Simulation summary

MoSi2 (moly disilicide) [I4/mmm], Pd(Mo) defect by r2SCAN (remark: not checked against measurements) → formation energy above that of the most favorable Pd site, at the Mo-rich extreme where the formation energy of a native defect falls to zero 3.67 eV, formation energy above that of the most favorable Pd site, at the Si-rich extreme where the formation energy of a native defect falls to zero 0.00 eV, formation energy relative to the most stable Pd site, at the midpoint of the chemical potential range 0.00 eV
NiAl [Pm-3m], Pd on Ni's site by PBEsol (remark: not checked against measurements) → formation energy above that of the most favorable Pd site, at the Ni-rich extreme where the formation energy of a native defect falls to zero 0.10 eV, formation energy above that of the most favorable Pd site, at the Al-rich extreme where the formation energy of a native defect falls to zero 0.00 eV, formation energy relative to the most stable Pd site, at the midpoint of the chemical potential range 0.00 eV
NiSi (nickel monosilicide) [Pnma], Pd(Si) defect by PBEsol (remark: not checked against measurements) → formation energy above that of the most favorable Pd site, at the Ni-rich extreme where the formation energy of a native defect falls to zero 0.00 eV, formation energy above that of the most favorable Pd site, at the Si-rich extreme where the formation energy of a native defect falls to zero 3.84 eV, formation energy relative to the most stable Pd site, at the midpoint of the chemical potential range 1.78 eV
CoSi2 [Fm-3m], interstitial Pd by r2SCAN (remark: not checked against measurements) → formation energy above that of the most favorable Pd site, at the Co-rich extreme where the formation energy of a native defect falls to zero 0.65 eV, formation energy above that of the most favorable Pd site, at the Si-rich extreme where the formation energy of a native defect falls to zero 1.59 eV, formation energy relative to the most stable Pd site, at the midpoint of the chemical potential range 1.12 eV
Al3Sc [Pm-3m], Pd on Al's site by r2SCAN (remark: not checked against measurements) → formation energy above that of the most favorable Pd site, at the Al-rich extreme where the formation energy of a native defect falls to zero 0.05 eV, formation energy above that of the most favorable Pd site, at the Sc-rich extreme where the formation energy of a native defect falls to zero 0.00 eV, formation energy relative to the most stable Pd site, at the midpoint of the chemical potential range 0.00 eV
CuAl2 [I4/mcm], Pd on Cu's site by r2SCAN (remark: not checked against measurements) → formation energy above that of the most favorable Pd site, at the Cu-rich extreme where the formation energy of a native defect falls to zero 0.03 eV, formation energy above that of the most favorable Pd site, at the Al-rich extreme where the formation energy of a native defect falls to zero 0.00 eV, formation energy relative to the most stable Pd site, at the midpoint of the chemical potential range 0.00 eV
RuAl (ruthenium monoaluminide) [Pm-3m], Pd(Al) defect by PBEsol (remark: not checked against measurements) → formation energy above that of the most favorable Pd site, at the Ru-rich extreme where the formation energy of a native defect falls to zero 0.99 eV, formation energy above that of the most favorable Pd site, at the Al-rich extreme where the formation energy of a native defect falls to zero 3.26 eV, formation energy relative to the most stable Pd site, at the midpoint of the chemical potential range 2.12 eV